Simulation summary

We ran r²SCAN on RhCoLa2Si6 (Amm2) and found that its volume is 17.4 Å³/atom.